DFT results

| Crystal | Space group | Functional | Formation energy [eV/atom] |
|---|---|---|---|
| Pd₃CoMoP₅ | P2, monoclinic | r2SCAN+rVV10 | -0.47 |